Within PBEsol+D3(BJ), a Zn substitutional on Cd in stannite Cu2CdSnTe4 (1 in 4) (remark: doubtful: it includes the strain energy of another functional's geometry) is found to have an energy of substitution of 0.11 eV. Within DFT (r2SCAN), a Sn substitutional on Si (site 5 of 8) in GeSi4C2 (Cm, No. 8) (1 in 24) is found to have an energy of substitution of 1.87 eV. A Lu substitutional on Sc (next to 8 Mg and 6 Sc) in CaMg5Sc4 (P4/mmm, No. 123) (1 in 16) was studied in DFT (r2SCAN), where its energy of substitution equals 0.02 eV. Within MACE-MPA-0 (machine-learned potential), a P substitutional on S (site 3 of 3) in Zn5S3Te2 (R3m, No. 160) (1 in 12) is found to have an energy of substitution of 1.12 eV.